Calculated properties

Crystal & Space group & Method & Remark & Top optical phonon [cm⁻¹] \\
\hline
ZrSe$_{5}$ & Cmcm & PET-OMAD-S+D3(BJ) (machine-learned potential) & without LO-TO splitting & 301 \\
KAs$_{2}$ & C2/m & GGA-PBEsol & without LO-TO splitting & 277 \\
TaV$_{2}$Ge$_{6}$ & C222 & GGA-PBEsol & without LO-TO splitting & 281 \\
Hf$_{2}$CSe & R3m & PET-OMAD-S (machine-learned potential) & without LO-TO splitting & 558 \\
Ti2Nb2CN3 & C2/m & PET-OMat-S (machine-learned potential) & without LO-TO splitting & 743 \\
LaAu$_{4}$AgGa$_{2}$ & R-3m & GGA-PBEsol & without LO-TO splitting & 154 \\
AuAgSb & F-43m & PET-MAD-S 1.6 (machine-learned potential) & without LO-TO splitting & 132 \\
MgSnP & P4/nmm & GGA-PBEsol & without LO-TO splitting & 366 \\
Sc2AsS & R-3m & GGA-PBEsol & without LO-TO splitting & 307 \\
Sr$_{2}$Ag$_{3}$In$_{6}$ & P-62m & PET-MAD-S 1.6 (machine-learned potential) & without LO-TO splitting & 161 \\
Ti2Pt2GaSb & I-42d & GGA-PBEsol & without LO-TO splitting & 285 \\
Pd$_{3}$Au$_{4}$ & Immm & EAM (force field) & without LO-TO splitting & 161 \\
Fe$_{4}$Pt$_{3}$Pd$_{2}$ & C2/m & SevenNet-l3i5 (machine-learned potential) & doubtful: it relaxed to a cell whose proportions differ from the given one's by over 8%; without LO-TO splitting & 235 \\
ZnSnBi2 & I-42d & GGA-PBEsol & without LO-TO splitting & 171 \\
AcAt$_{3}$ & P6$_{3}$/m & GGA-PBEsol & without LO-TO splitting & 90 \\
Mg$_{6}$SSe$_{5}$ & C2/m & MACE-MPA-0 (machine-learned potential) & without LO-TO splitting & 314 \\
Co$_{2}$NiAl$_{5}$ & I4mm & SevenNet-0 (machine-learned potential) & without LO-TO splitting & 342 \\
Ta4Co5 & I4/mmm & EAM (force field) & without LO-TO splitting & 254 \\
Sc$_{4}$FeCo$_{3}$ & I4/mmm & GGA-PBEsol & without LO-TO splitting & 327 \\
Ag$_{3}$MnF$_{7}$ & Cm & PET-OMat-S (machine-learned potential) & without LO-TO splitting & 558 \\
Mo$_{5}$S$_{7}$SeTe$_{2}$ & Cm & rVV10 & without LO-TO splitting & 415 \\
TiCuSn$_{4}$ & P4/mcc & r²SCAN & without LO-TO splitting & 286 \\
Ca$_{3}$La$_{2}$ & R-3m & PET-MAD-S 1.6 (machine-learned potential) & without LO-TO splitting & 158 \\
CuHfP$_{2}$ & P4/nmm & SevenNet-l3i5 (machine-learned potential) & without LO-TO splitting & 355 \\